Crystal, System, Functional, Remark, Result
S substituting for Al at the Σ11 (113)[1-10] symmetric tilt grain boundary in L12 Al3Sc, 1.81 solute atoms/nm², LAK + Landauer transport, the same calculation in r2SCAN missed its lab check on pure metals' clean boundaries; may not be converged, additional specific resistance due to the solute 0.080 fΩ m²; RA 1.85 fΩ m²; R̄ 51.4 %; specific Landauer conductance (per unit area) 0.2774 ×10¹⁵ S/m²
S substituting for Si at the Σ5 (310)[001] symmetric tilt grain boundary in fluorite CoSi2, 1.12 solute atoms/nm², PBEsol + Landauer transport, the same calculation in r2SCAN missed its lab check on pure metals' clean boundaries; a lower structure may exist; may not be converged, additional specific resistance due to the solute 0.23 fΩ m²; RA 2.45 fΩ m²; R̄ 66.5 %; specific Landauer conductance (per unit area) 0.2710 ×10¹⁵ S/m²
Zn at the Σ = 5 (210)[001] symmetric tilt grain boundary in bcc Mo, "on Mo sites, solute coverage 1.13 atoms/nm²", r²SCAN + Landauer transport, this method missed its lab check on pure metals' clean boundaries; may not be converged, additional specific resistance due to the solute 0.003 fΩ m²; RA 0.949 fΩ m²; R̄ 53.5 %; specific Landauer conductance (per unit area) 0.5636 ×10¹⁵ S/m²
O interstitial at the asymmetric 77° (9 -5 -4 -3)/(-3 8 -5 -7) grain boundary in hcp Ru, "number 2 of 116 candidate sites, most stable first, ranked by a machine-learned force field, solute areal density 1.09 nm⁻²", r²SCAN + Landauer transport, this method missed its lab check on pure metals' clean boundaries, "additional specific resistance due to the solute 0.053 fΩ m²; RA 0.757 fΩ m²; electron reflection coefficient R (mean), (9 -5 -4 -3) side incidence 52.9 %; electron reflection coefficient R (mean), (-3 8 -5 -7) side incidence 56.4 %; specific Landauer conductance (per unit area) 0.7222 ×10¹⁵ S/m²"
O-decorated asymmetric Σ75 (3 -4 0)/(2 -11 10) GB (52.2°) in fcc Rh, "lowest-energy decoration found, 3.69 solute atoms per nm²", PBEsol + Landauer transport, the same calculation in r2SCAN missed its lab check on pure metals' clean boundaries; the solute changed the boundary's structure; a lower structure may exist, "additional specific resistance due to the solute 0.068 fΩ m²; RA 0.491 fΩ m²; electron reflection coefficient R (mean), (3 -4 0) side incidence 53.5 %; electron reflection coefficient R (mean), (2 -11 10) side incidence 52.9 %; specific Landauer conductance (per unit area) 1.083 ×10¹⁵ S/m²"
Zn-on-Al substitutional defect at a CsCl-type RuAl Σ5 (310)[001] symmetric tilt CSL boundary, 1.18 solute atoms/nm², LAK + Landauer transport, the same calculation in r2SCAN missed its lab check on pure metals' clean boundaries; may not be converged, additional specific resistance due to the solute 0.060 fΩ m²; RA 2.63 fΩ m²; R̄ 77.4 %; specific Landauer conductance (per unit area) 0.2944 ×10¹⁵ S/m²
"interstitial N at an asymmetric Σ75 (3 -4 0)/(2 -11 10) GB in fcc Cu, 52.2°", "number 64 of 90 candidate sites, most stable first, ranked by a machine-learned force field, solute areal density 1.04 nm⁻²", r²SCAN + Landauer transport, this method missed its lab check on pure metals' clean boundaries, additional specific resistance due to the solute 0.146 fΩ m²; RA 0.342 fΩ m²; R̄ 28.6 %; specific Landauer conductance (per unit area) 0.8344 ×10¹⁵ S/m²
P at the Σ3 (111)[1-10] symmetric tilt grain boundary (coherent twin) in fcc Ir, "substituting for Ir, 1.3 solute atoms per nm²", PBEsol with spin–orbit coupling + Landauer transport, the same calculation in r2SCAN missed its lab check on pure metals' clean boundaries; may not be converged, additional specific resistance due to the solute 0.117 fΩ m²; RA 0.255 fΩ m²; R̄ 31.6 %; specific Landauer conductance (per unit area) 1.241 ×10¹⁵ S/m²
B-for-Si substitution at the (110) twin boundary of MnP-structure NiSi, 2.94 solute atoms/nm², LAK + Landauer transport, the same calculation in r2SCAN missed its lab check on pure metals' clean boundaries; may not be converged, additional specific resistance due to the solute 0.1 fΩ m²; RA 1.28 fΩ m²; R̄ 43.5 %; specific Landauer conductance (per unit area) 0.3390 ×10¹⁵ S/m²
CsCl-type NiAl bicrystal misoriented by 35.4° with Ni-for-Al substitution at its asymmetric Σ27 (1 -4 1)/(-11 -4 5) boundary, "3.83 antisites per square nanometer, most stable of the structures examined", LAK + Landauer transport, the same calculation in r2SCAN missed its lab check on pure metals' clean boundaries; includes any change in the boundary's own structure, additional specific resistance due to the solute 0.158 fΩ m²